Q: What does PBE0-D3(BJ) give for the gas-phase reaction Nb(NEt2)5 → Nb(NEt2)4 + NEt2?
A: The d(Nb-N) to the leaving ligand in the reactant is 2.060 angstrom, the total Wiberg-Mayer bond order to the dissociating ligand is 0.88, the relaxed bond force constant k_relaxed for the bond that dissociates is 231 N/m, the QTAIM charge of the leaving ligand in the reactant is -0.51 e and the vertical electronic dissociation energy (unrelaxed fragments) is 334 kJ mol⁻¹.

Task: estimate the r2SCAN result for a Zn atom (neighbours O at 1.85, 1.90 and 2.04 Å; nearest metal Ga at 3.15 Å; 1.81 Å from the defect) at an O vacancy (charge +2; the missing O was bonded to 2 In, 1 Ga and 1 Zn; nearest metals Zn at 1.8 Å, Ga at 2.5 Å, In at 2.6 Å, In at 2.7 Å and Zn at 3.5 Å) in amorphous In-Ga-Zn oxide (In:Ga:Zn = 4:2:3) (remark: not checked against measurements; a learned potential made the glass; the structure isn't a minimum in HSE06; without the cell's charged background, about 0.2 eV higher per unit of positive charge; with the core hole its sign may differ).
Answer: initial-state Zn 1s binding energy relative to the average for zinc in the defect-free film 0.82 eV and initial-state Zn 1s core-level shift (CLS) from the same atom's binding energy in the pristine structure 1.06 eV

Task: estimate the scalar-relativistic r²SCAN result for the chlorine–strontium neutral-atom pair in isolation (lowest state found, φ defined by V(r) = (Z_1Z_2e²/4πε_0r)φ(r)) (remark: not checked against measurements).
Answer: screening function at r = 1.8 Å 0.000525, screening function at r = 2 Å -0.000354 and screening function at r = 2.2 Å -0.000875

Q: What does rev-vdW-DF2 give for the band of the rock of CH3 bonded to Si (mixed with the antisymmetric Si-C stretch of CH3 bonded to Si; the 3rd highest in wavenumber of 3 such; 2 modes per cell) at the reacting site after the step SiMe3(NMe2) → SiMe3* + NMe2* on pristine Si(100) in the p(2×2) asymmetric-dimer structure (cell area 1.2 nm²) (remark: not checked against measurements; the product may have lower forms)?
A: The out-of-plane IR intensity per cell is 0.2 km/mol.

Q: What does scalar-relativistic ωB97M-V give for an isolated pair of neutral He and Hf atoms (lowest electronic state found, head-on collision, by centre-of-mass energy) (remark: not checked against measurements; lacks spin-orbit coupling, which matters here)?
A: The turning-point distance for a collision energy of 1 eV is 1.732 angstrom, the turning-point distance for a collision energy of 3 eV is 1.453 angstrom, the turning-point distance for a collision energy of 10 eV is 1.181 angstrom, the turning-point distance for a collision energy of 30 eV is 0.927 angstrom and the turning-point distance for a collision energy of 100 eV is 0.662 angstrom.

Q: What does ωB97M-V/SMD//B3LYP-D4 give for the H3PO4-assisted aqueous reaction Si(NH2)(OH)2-OSiH3 + H2O (Si–O cleavage, Si oxynitride cluster model) (plus 3 explicit H2O, etchant conc. 1 M, proceeding associatively) (remark: this method missed its lab check)?
A: The Gibbs free energy of the reactant complex relative to the separated reactants at 25 °C is 1.7 kJ mol⁻¹, the Gibbs free energy of the first transition state (Si-O bond formation) relative to the separated reactants at 25 °C is 13.2 kJ mol⁻¹, the free-energy difference at 25 °C (first intermediate, an adduct, minus separated reactants) is 4.2 kJ mol⁻¹, the ΔG(IM2) relative to isolated reactants (adduct, T = 25 °C) is -4.3 kJ mol⁻¹, the Gibbs energy ΔG at 25 °C of the third intermediate (an adduct) referenced to infinitely separated reactants is 16.2 kJ mol⁻¹ and the free energy of the Si–O bond-breaking transition state TS4 relative to the isolated reactants at 25 °C is 39.1 kJ mol⁻¹.

Task: estimate the RPBE//r²SCAN+rVV10 result for the etch step *Co + *Br → CoBr(g) (the Co is an adatom, and takes Br from the terrace) on Co(0001) with a terrace Br density of 1.2 per nm² (0.84 nm² surface cell) (remark: not checked against measurements; the product is barely a minimum).
Answer: energy of reaction to the adsorbed products, desorption energy not included 0.23 eV

Q: What does harmonic transition-state theory on RPBE//rev-vdW-DF2 give for CH3N(CH)NH2* dissociation into CH3NCH* and NH2* on Rh(111)?
A: The lg(k_fwd/s⁻¹) at 200 °C is 11.6, the lg(k_fwd/s⁻¹) at 300 °C is 12.0, the lg(k_fwd/s⁻¹) at 400 °C is 12.2 and the common logarithm of the rate constant of the back reaction in s⁻¹ per site, at 300 °C and unit coverages is -1.1.

Q: What does r²SCAN with spin–orbit coupling give for C15 TaV2 (cell and coordinates from the r²SCAN meta-GGA)?
A: The Fermi velocity averaged over the Fermi surface is 2.12 ×10⁵ m/s.

Q: What does ωB97M-V//ωB97X-D3(BJ) give for the gas-phase dissociation In(OMe)3⁻ → In(OMe)2⁻ + OCH3 (remark: not checked against measurements)?
A: The fragmentation energy at 0 K is 1.74 eV.

Q: What does PBEsol give for the band of the bend of CH bonded to two C and Hf (mixed with the C-C stretch of CH bonded to two C and Hf; the highest in wavenumber of 5 such; one mode per cell) at the reacting site after the step N-H* + Hf(MeCp)2Me(OMe) → N-Hf(MeCp)2(OMe)* + CH4 on β-Si3N4(0001) with 6.0 NH2/nm² and 6.0 NH/nm² (cell area 1.5 nm²) (remark: not checked against measurements; the product may have lower forms; rough, from few k-points)?
A: The in-plane IR intensity per cell (x + y) is 16 km/mol.

Task: estimate the scalar-relativistic LDA result for the neon–lead neutral-atom pair in isolation (lowest electronic state found, head-on collision, vs. center-of-mass energy) (remark: not checked against measurements).
Answer: turning-point distance for a collision energy of 300 eV 0.767 angstrom, turning-point distance for a collision energy of 1000 eV 0.539 angstrom and turning-point distance for a collision energy of 3000 eV 0.3683 angstrom